Task: estimate the LAK on r2SCAN geometries result for an O atom (bonded to 2 In and 2 Ga; 3.38 Å from the defect) at interstitial H (charge +1; as a hydroxyl; nearest metals Ga at 2.6 Å, Ga at 2.6 Å, In at 2.7 Å, Zn at 2.8 Å and Ga at 2.8 Å) in amorphous In-Ga-Zn oxide (In:Ga:Zn = 2:3:1) (remark: such values missed their lab check; a learned potential made the glass; includes a lasting rearrangement of the glass).
Answer: ¹⁷O NMR quadrupolar coupling parameter C_Q -3.69 MHz

Task: estimate the HSE06 on r2SCAN geometries result for an O atom (bonded to 1 In and 3 Zn at 1.96 to 2.23 Å) in amorphous In-Zn mixed oxide with a molar In-to-Zn ratio of 1:3 (quenched sample no. 7, free of defects) (remark: such values missed their lab check; a learned potential made the glass).
Answer: ¹⁷O NMR quadrupolar coupling parameter C_Q -2.27 MHz

Task: estimate the HSE06 on r2SCAN geometries result for an O atom (bonded to 1 In and 2 Ga; 3.07 Å from the defect) at an O vacancy (charge 0; the missing O was bonded to 2 In and 2 Ga; nearest metals Ga at 1.6 Å, In at 2.1 Å, Ga at 2.2 Å, In at 2.4 Å and Ga at 3.4 Å) in amorphous In-Ga mixed oxide with a molar In-to-Ga ratio of 2:1 (remark: such values missed their lab check; a learned potential made the glass; the structure isn't a minimum in HSE06).
Answer: ¹⁷O NMR quadrupolar coupling parameter C_Q 5.28 MHz

Task: estimate the HSE06 on r2SCAN geometries result for an O atom (bonded to 2 In and 2 Zn; 2.59 Å from the defect) at an O vacancy holding one H (charge -1; as H on metal; the missing O was bonded to 1 Ga and 3 Zn; nearest metals Ga at 1.8 Å, Zn at 2.0 Å, Zn at 2.0 Å, Zn at 2.6 Å and In at 3.3 Å) in non-crystalline In–Ga–Zn oxide with [In]:[Ga]:[Zn] = 1:3:6 (remark: such values missed their lab check; a learned potential made the glass; it may ionize in a larger cell; metals trap two of the electrons, and in HSE06 such forms are almost never as stable as charge +1; the sign means little, as η is near 1).
Answer: ¹⁷O NMR quadrupolar coupling parameter C_Q 2.15 MHz

Task: estimate the DFT (r2SCAN) result for an O atom (bonded to 2 In, 1 Ga and 1 Zn; 3.66 Å from the defect) at interstitial H (charge +1; as a hydroxyl; nearest metals Zn at 2.3 Å, Ga at 2.4 Å, In at 2.6 Å, Ga at 3.0 Å and In at 3.0 Å) in amorphous In-Ga-Zn oxide (In:Ga:Zn = 3:2:1) (remark: such values missed their lab check; a learned potential made the glass).
Answer: ¹⁷O NMR quadrupolar coupling parameter C_Q -2.56 MHz and electric-field-gradient (EFG) asymmetry η 0.67

Q: What does LAK on r2SCAN geometries give for an O atom (bonded to 1 In and 2 Zn; 3.10 Å from the defect) at an O vacancy with one H 3.0 Å away (charge -1; as H on metal; the missing O was bonded to 2 In and 1 Zn; the metals nearest to the vacant site are In at 1.4 Å, In at 2.4 Å, Zn at 2.6 Å, Ga at 3.1 Å and In at 3.7 Å) in amorphous InGaZnO₄ with a low mass density of 4.75 g cm⁻³ (remark: such values missed their lab check; a learned potential made the glass; metals trap two of the electrons, and in HSE06 such forms are almost never as stable as charge +1)?
A: The ¹⁷O NMR quadrupolar coupling parameter C_Q is 4.43 MHz.

Q: What does DFT (r2SCAN) give for an O atom (bonded to 3 Ga; to 2 Ga without the defect; 3.14 Å from the defect) at an O vacancy (charge 0; the missing O was bonded to 3 Ga; nearest metals Ga at 1.4 Å, Ga at 1.7 Å, Ga at 2.3 Å, Ga at 3.0 Å and Ga at 3.6 Å) in amorphous Ga2O3 (remark: such values missed their lab check; a learned potential made the glass)?
A: The ¹⁷O NMR quadrupolar coupling parameter C_Q is 4.88 MHz and the electric-field-gradient (EFG) asymmetry η is 0.84.

Task: estimate the HSE06 on r2SCAN geometries result for an O atom (bonded to 2 Ga and 1 Zn at 1.81 to 2.05 Å) in amorphous In-Ga-Zn oxide (In:Ga:Zn = 1:4:1) (defect-free, quenched sample 8) (remark: such values missed their lab check; a learned potential made the glass).
Answer: ¹⁷O NMR quadrupolar coupling parameter C_Q 5.02 MHz

Task: estimate the HSE06 on r2SCAN geometries result for an O atom (bonded to 2 In and 2 Ga at 1.93 to 2.32 Å) (the higher in coupling of 2 such) in amorphous In-Ga mixed oxide with a molar In-to-Ga ratio of 1:2 (quenched sample no. 4, free of defects) (remark: such values missed their lab check; a learned potential made the glass).
Answer: ¹⁷O NMR quadrupolar coupling parameter C_Q 2.52 MHz

Task: estimate the HSE06 on r2SCAN geometries result for an O atom (bonded to 2 Ga and 1 Zn; 2.45 Å from the defect) at interstitial H (charge -1; as a hydroxyl; nearest metals Zn at 2.4 Å, Ga at 2.4 Å, Zn at 2.4 Å, Zn at 2.6 Å and Ga at 3.2 Å) in amorphous Ga-Zn mixed oxide with a molar Ga-to-Zn ratio of 1:1 (remark: such values missed their lab check; a learned potential made the glass; metals trap two of the electrons; includes a lasting rearrangement of the glass).
Answer: ¹⁷O NMR quadrupolar coupling parameter C_Q -4.53 MHz

Task: estimate the HSE06 on r2SCAN geometries result for an O atom (bonded to 1 In, 1 Ga and 1 Zn; 3.12 Å from the defect) at interstitial H (charge -1; as H on metal; nearest metals Ga at 1.6 Å, Ga at 2.7 Å, Zn at 2.7 Å, Zn at 3.0 Å and Zn at 3.3 Å) in non-crystalline In–Ga–Zn oxide with [In]:[Ga]:[Zn] = 1:2:1 (remark: such values missed their lab check; a learned potential made the glass; usually not the lowest form at this charge).
Answer: ¹⁷O NMR quadrupolar coupling parameter C_Q 5.09 MHz

Task: estimate the HSE06 on r2SCAN geometries result for an O atom (bonded to 1 In, 1 Ga and 2 Zn; 2.87 Å from the defect) at interstitial H (charge +1; as a hydroxyl; nearest metals Ga at 2.4 Å, In at 2.5 Å, In at 2.5 Å, Zn at 2.7 Å and Ga at 2.9 Å) in amorphous In-Ga-Zn oxide (In:Ga:Zn = 1:3:2) (remark: such values missed their lab check; a learned potential made the glass).
Answer: ¹⁷O NMR quadrupolar coupling parameter C_Q -3.72 MHz

Task: estimate the LAK on r2SCAN geometries result for an O atom (bonded to 1 Ga and 2 Zn; 2.96 Å from the defect) at interstitial H (charge -1; as H on metal; nearest metals Zn at 1.7 Å, Zn at 2.0 Å, Zn at 2.4 Å, Zn at 2.5 Å and Zn at 2.9 Å) in amorphous Ga-Zn mixed oxide with a molar Ga-to-Zn ratio of 1:5 (remark: such values missed their lab check; a learned potential made the glass; usually not the lowest form at this charge).
Answer: ¹⁷O NMR quadrupolar coupling parameter C_Q 4.78 MHz

Q: What does HSE06 on r2SCAN geometries give for an O atom (bonded to 3 In and 1 Zn; 3.80 Å from the defect) at an O vacancy with one H 2.5 Å away (charge -1; as H on metal; the missing O was bonded to 4 In; the metals nearest to the vacant site are In at 1.6 Å, In at 1.9 Å, In at 2.4 Å, In at 2.6 Å and Zn at 3.6 Å) in amorphous In-Zn oxide (In:Zn = 2:1) (remark: such values missed their lab check; a learned potential made the glass; it may ionize in a larger cell; metals trap two of the electrons, and in HSE06 such forms are almost never as stable as charge +1; the sign means little, as η is near 1)?
A: The ¹⁷O NMR quadrupolar coupling parameter C_Q is 2.79 MHz.

Q: What does DFT (r2SCAN) give for an O atom (neighbours In at 2.09 Å (which has 5 O), In at 2.15 Å (6 O), In at 2.15 Å (6 O); 3.99 Å from the defect) at interstitial H (charge -1; as H on metal; nearest metals Ga at 1.6 Å, Ga at 2.9 Å, In at 2.9 Å, In at 3.0 Å and Ga at 3.2 Å) in amorphous In-Ga oxide (In:Ga = 3:1) (remark: such values missed their lab check; a learned potential made the glass; usually not the lowest form at this charge)?
A: The ¹⁷O NMR quadrupolar coupling parameter C_Q is 1.04 MHz and the electric-field-gradient (EFG) asymmetry η is 0.58.

Q: What does HSE06 on r2SCAN geometries give for an O atom (bonded to 2 In and 1 Zn; 3.96 Å from the defect) at an O vacancy holding two H (charge 0; as two H on metals; the missing O was bonded to 3 In; nearest metals In at 1.8 Å, In at 2.3 Å, In at 2.4 Å, In at 3.1 Å and In at 3.3 Å) in amorphous In-Zn mixed oxide with a molar In-to-Zn ratio of 5:1 (remark: such values missed their lab check; a learned potential made the glass)?
A: The ¹⁷O NMR quadrupolar coupling parameter C_Q is -3.59 MHz.

Q: What does DFT (r2SCAN) give for an O atom (bonded to 1 Ga and 2 Zn at 1.83 to 1.93 Å) in non-crystalline In–Ga–Zn oxide with [In]:[Ga]:[Zn] = 1:1:4 (quenched sample no. 6, free of defects) (remark: such values missed their lab check; a learned potential made the glass)?
A: The ¹⁷O NMR quadrupolar coupling parameter C_Q is 3.54 MHz and the electric-field-gradient (EFG) asymmetry η is 0.47.

Q: What does DFT (r2SCAN) give for an O atom (neighbours Zn at 1.96 Å (which has 4 O), Zn at 2.01 Å (5 O), Zn at 2.06 Å (5 O), In at 2.11 Å (4 O); 2.49 Å from the defect) at interstitial H (charge -1; as H on metal; nearest metals Zn at 1.7 Å, In at 1.9 Å, Zn at 2.7 Å, Zn at 2.8 Å and Zn at 3.0 Å) in amorphous In-Zn mixed oxide with a molar In-to-Zn ratio of 1:5 (remark: such values missed their lab check; a learned potential made the glass; usually not the lowest form at this charge; includes a lasting rearrangement of the glass)?
A: The ¹⁷O NMR quadrupolar coupling parameter C_Q is 3.62 MHz and the electric-field-gradient (EFG) asymmetry η is 0.69.

Task: estimate the HSE06 on r2SCAN geometries result for an O atom (bonded to 2 Ga and 1 Zn; 2.97 Å from the defect) at interstitial H (charge -1; as a hydroxyl; nearest metals Zn at 2.2 Å, Zn at 2.5 Å, Ga at 2.5 Å, Ga at 2.7 Å and Ga at 2.7 Å) in amorphous Ga-Zn oxide (Ga:Zn = 2:1) (remark: such values missed their lab check; a learned potential made the glass; the structure isn't a minimum in HSE06; metals trap two of the electrons; includes a lasting rearrangement of the glass).
Answer: ¹⁷O NMR quadrupolar coupling parameter C_Q 5.65 MHz

Task: estimate the LAK on r2SCAN geometries result for an O atom (of a hydroxyl; neighbours Ga at 2.02 Å (which has 5 O), Ga at 2.03 Å (5 O); H at 0.973 Å; 0.97 Å from the defect) at interstitial H (charge -1; as a hydroxyl; nearest metals Ga at 2.3 Å, Ga at 2.5 Å, Ga at 2.6 Å, Ga at 2.7 Å and Ga at 2.9 Å) in amorphous In-Ga mixed oxide with a molar In-to-Ga ratio of 1:5 (remark: such values missed their lab check; a learned potential made the glass; metals trap two of the electrons, and in HSE06 such forms are almost never as stable as charge +1; includes a lasting rearrangement of the glass).
Answer: ¹⁷O NMR quadrupolar coupling parameter C_Q -6.00 MHz and electric-field-gradient (EFG) asymmetry η 0.25

Task: estimate the HSE06 on r2SCAN geometries result for an O atom (neighbours Ga at 1.81 Å (which has 4 O), Ga at 1.92 Å (5 O), In at 2.22 Å (5 O); 3.31 Å from the defect) at an O vacancy holding one H (charge -1; as H on metal; the missing O was bonded to 3 In and 1 Ga; nearest metals Ga at 1.5 Å, In at 2.4 Å, In at 2.4 Å, In at 2.5 Å and Ga at 3.6 Å) in amorphous In-Ga mixed oxide with a molar In-to-Ga ratio of 1:1 (remark: such values missed their lab check; a learned potential made the glass; it may ionize in a larger cell; metals trap two of the electrons, and in HSE06 such forms are almost never as stable as charge +1; the sign means little, as η is near 1).
Answer: ¹⁷O NMR quadrupolar coupling parameter C_Q -5.59 MHz and electric-field-gradient (EFG) asymmetry η 0.98

Q: What does DFT (r2SCAN) give for an O atom (bonded to 2 Ga and 1 Zn; to 1 Ga and 2 Zn without the defect; 2.76 Å from the defect) at interstitial H (charge -1; as H on metal; nearest metals Ga at 1.6 Å, Zn at 1.9 Å, Zn at 3.1 Å, In at 3.2 Å and In at 3.3 Å) in amorphous In-Ga-Zn oxide (In:Ga:Zn = 2:1:3) (remark: such values missed their lab check; a learned potential made the glass; usually not the lowest form at this charge; includes a lasting rearrangement of the glass)?
A: The ¹⁷O NMR quadrupolar coupling parameter C_Q is 5.44 MHz and the electric-field-gradient (EFG) asymmetry η is 0.31.

Task: estimate the HSE06 on r2SCAN geometries result for an O atom (bonded to 4 In; 3.54 Å from the defect) at an O vacancy (charge +2; the missing O was bonded to 3 In; nearest metals In at 2.3 Å, In at 2.4 Å, In at 3.3 Å, In at 3.4 Å and In at 4.0 Å) in non-crystalline In₂O₃ (remark: such values missed their lab check; a learned potential made the glass; includes a lasting rearrangement of the glass).
Answer: ¹⁷O NMR quadrupolar coupling parameter C_Q 2.70 MHz

Task: estimate the DFT (r2SCAN) result for an O atom (bonded to 1 In and 3 Zn; 3.15 Å from the defect) at an O vacancy (charge 0; the missing O was bonded to 1 In and 3 Zn; nearest metals In at 1.9 Å, Zn at 2.0 Å, Zn at 2.3 Å, Zn at 2.4 Å and In at 2.9 Å) in amorphous In-Zn mixed oxide with a molar In-to-Zn ratio of 1:1 (remark: such values missed their lab check; a learned potential made the glass; it may ionize in a larger cell).
Answer: ¹⁷O NMR quadrupolar coupling parameter C_Q -1.68 MHz and electric-field-gradient (EFG) asymmetry η 0.69

Q: What does DFT (r2SCAN) give for an O atom (of a hydroxyl; neighbours Ga at 1.85 Å (which has 4 O), Zn at 2.12 Å (4 O); H at 0.982 Å; 0.98 Å from the defect) at interstitial H (charge +1; as a hydroxyl; nearest metals Ga at 2.3 Å, Zn at 2.4 Å, Zn at 2.8 Å, Ga at 3.0 Å and Ga at 3.3 Å) in amorphous Ga-Zn mixed oxide with a molar Ga-to-Zn ratio of 5:1 (remark: such values missed their lab check; a learned potential made the glass; the sign means little, as η is near 1)?
A: The ¹⁷O NMR quadrupolar coupling parameter C_Q is 6.53 MHz and the electric-field-gradient (EFG) asymmetry η is 0.91.

Q: What does HSE06 on r2SCAN geometries give for an O atom (bonded to 1 In, 1 Ga and 1 Zn; 3.85 Å from the defect) at interstitial H (charge -1; as a hydroxyl; nearest metals Ga at 2.3 Å, Zn at 2.4 Å, In at 3.0 Å, Ga at 3.1 Å and In at 3.1 Å) in non-crystalline In–Ga–Zn oxide with [In]:[Ga]:[Zn] = 1:1:2 (remark: such values missed their lab check; a learned potential made the glass; it may ionize in a larger cell; metals trap two of the electrons, and in HSE06 such forms are almost never as stable as charge +1)?
A: The ¹⁷O NMR quadrupolar coupling parameter C_Q is 4.05 MHz.

Q: What does DFT (r2SCAN) give for an O atom (bonded to 3 In and 1 Zn; 3.29 Å from the defect) at an O vacancy (charge +2; the missing O was bonded to 1 In and 3 Zn; nearest metals Zn at 2.3 Å, In at 2.4 Å, Zn at 2.8 Å, Zn at 2.9 Å and Zn at 3.0 Å) in amorphous In-Zn mixed oxide with a molar In-to-Zn ratio of 1:2 (remark: such values missed their lab check; a learned potential made the glass)?
A: The ¹⁷O NMR quadrupolar coupling parameter C_Q is -2.69 MHz and the electric-field-gradient (EFG) asymmetry η is 0.71.

Q: What does LAK on r2SCAN geometries give for an O atom (bonded to 1 In, 1 Ga and 1 Zn; 2.97 Å from the defect) at an O vacancy holding one H (charge -1; as H on metal; the missing O was bonded to 4 In; nearest metals In at 2.2 Å, In at 2.3 Å, In at 2.5 Å, In at 2.6 Å and Ga at 3.5 Å) in non-crystalline In–Ga–Zn oxide with [In]:[Ga]:[Zn] = 3:1:1 (remark: such values missed their lab check; a learned potential made the glass; it may ionize in a larger cell; metals trap two of the electrons, and in HSE06 such forms are almost never as stable as charge +1)?
A: The ¹⁷O NMR quadrupolar coupling parameter C_Q is 5.69 MHz.

Q: What does LAK on r2SCAN geometries give for an O atom (bonded to 1 In and 2 Zn; to 2 In and 2 Zn without the defect; 3.91 Å from the defect) at interstitial H (charge -1; as H on metal; nearest metals Zn at 1.7 Å, In at 1.9 Å, Zn at 2.2 Å, Zn at 3.3 Å and In at 3.5 Å) in amorphous In-Ga-Zn oxide (In:Ga:Zn = 5:1:6) (remark: such values missed their lab check; a learned potential made the glass; usually not the lowest form at this charge)?
A: The ¹⁷O NMR quadrupolar coupling parameter C_Q is 3.28 MHz.

Task: estimate the DFT (r2SCAN) result for an O atom (bonded to 1 In, 1 Ga and 2 Zn; 3.09 Å from the defect) at an O vacancy (charge 0; the missing O was bonded to 3 In and 1 Zn; nearest metals In at 1.8 Å, Zn at 2.1 Å, In at 2.3 Å, In at 2.3 Å and Ga at 3.3 Å) in amorphous In-Ga-Zn oxide (In:Ga:Zn = 2:1:1) (remark: such values missed their lab check; a learned potential made the glass).
Answer: ¹⁷O NMR quadrupolar coupling parameter C_Q 3.99 MHz and electric-field-gradient (EFG) asymmetry η 0.33

Q: What does DFT (r2SCAN) give for an O atom (bonded to 2 Ga and 1 Zn; to 2 Ga and 2 Zn without the defect; 3.52 Å from the defect) at interstitial H (charge -1; as a hydroxyl; nearest metals Zn at 2.4 Å, Zn at 2.5 Å, In at 2.7 Å, In at 3.0 Å and Zn at 3.1 Å) in amorphous In-Ga-Zn oxide (In:Ga:Zn = 5:1:3) (remark: such values missed their lab check; a learned potential made the glass; it may ionize in a larger cell; metals trap two of the electrons, and in HSE06 such forms are almost never as stable as charge +1)?
A: The ¹⁷O NMR quadrupolar coupling parameter C_Q is 4.81 MHz and the electric-field-gradient (EFG) asymmetry η is 0.40.

Task: estimate the DFT (r2SCAN) result for an O atom (bonded to 3 In and 1 Zn; 3.65 Å from the defect) at an O vacancy with one H 4.1 Å away (charge -1; as H on metal; the missing O was bonded to 3 In and 1 Ga; the metals nearest to the vacant site are In at 1.6 Å, In at 1.7 Å, In at 2.5 Å, In at 3.3 Å and In at 3.4 Å) in amorphous In-Ga-Zn oxide (In:Ga:Zn = 4:1:1) (remark: such values missed their lab check; a learned potential made the glass; it may ionize in a larger cell; metals trap two of the electrons, and in HSE06 such forms are almost never as stable as charge +1).
Answer: ¹⁷O NMR quadrupolar coupling parameter C_Q 2.49 MHz and electric-field-gradient (EFG) asymmetry η 0.35